Computed values

With DFT-PBE, we obtain for a (100)-oriented surface of intermetallic VMoNi4 in #12 (8.4 Å film) a γ_surf of 2.27 J/m².

Calculations on a (110)-oriented surface of iron cobalt nickel boride FeCoNi2B2 in #42 (7.3 Å film) with DFT-PBE yield a γ_surf of 2.39 J/m².

Calculations on neutral Li in an interstitial position (Li_{i}) in 2H-SZn (36-atom cell) with DFT-PBE yield a calculated largest energy gap near the Fermi level of 2.050 eV and a calculated ε(lowest unoccupied) − ε(highest occupied) of 0.000 eV. When undoped SZn (2H, P63mc) is measured, the band gap is 3.91 eV (2 K, gap at Gamma).

Calculations on Co4GeSi3 in #146 with DFT-r2SCAN yield an a-axis length of 6.254 Å and a c of 7.714 Å.

With DFT-PBE, we obtain for the neutral Al vacancy (V_{Al}) (site 2 of 3) in intermetallic ZrAl3 in #12 (32-atom cell, Al-rich) a formation energy of 2.31 eV.

With DFT-r2SCAN, we obtain for a (110)-oriented surface of intermetallic PtCuAl4 in #67 (4.5 Å film) a work function Φ of 4.44 eV.

Calculations on GaAlB4As6 in Cm with DFT-PBE yield a V/N of 16.9 Å3/atom.

With PET-OMat-S (machine-learned potential), we obtain for Ti3Nb2C2N3 in Imm2 a V/N of 10.4 Å3/atom.